DFT results

We ran DFT-LDA on ordered AlP0.25As0.75 (space group Pmm2, no. 25) (remark: doubtful: it includes the strain energy of another functional's geometry) and found that its configurational energy (I-42m ordering taken as zero) is 0.702 meV/atom.
We ran WC on CdIn2Se4 (space group Aem2) (remark: doubtful: it includes the strain energy of another functional's geometry) and found that its configurational energy (I-42m ordering taken as zero) is 10.73 meV/atom.
When ordered InAs0.75Sb0.25 (space group Pc, no. 7) is calculated with r2SCAN meta-GGA (remark: doubtful: it includes the strain energy of another functional's geometry), the configurational energy (I-42m ordering taken as zero) is 1.230 meV/atom.
We ran rigid-ion Morse (force field) on ordered Mg0.25Zn0.75O (space group Pmm2, no. 25) and found that its configurational energy (I-42m ordering taken as zero) is 0.230 meV/atom.
When NaAg2PS4 (space group I-4) is calculated with DFT (PBE) (remark: doubtful: it includes the strain energy of another functional's geometry), the configurational energy (I-42m ordering taken as zero) is 41.36 meV/atom.
We ran DFT (PBE) on ordered Hf0.75Zr0.25O2 (space group P-1, no. 2) and found that its configurational energy (I-42m ordering taken as zero) is -0.201 meV/atom.